RPBE on r²SCAN geometries gives a Li substitutional on Si in orthorhombic RhSi (No. 62) (chemical potentials bounded by the elemental phases or spontaneous vacancy formation, competing compounds not considered) (remark: not checked against measurements) a solution energy (Rh-rich, Li from bulk Li) of -0.07 eV and a solution energy (Si-rich, Li from bulk Li) of 1.51 eV.

r²SCAN+rVV10 gives the reaction 1/2 N2(g) → N(surface) on initially bare Nb(110), after adsorbing 19.6 N per nm² (0.92 nm² cell) (remark: this method missed its lab check) a mean reaction energy (from zero up to this coverage) of -2.69 eV and a mean reaction energy (from 13.0 per nm² up to this coverage) of -2.32 eV.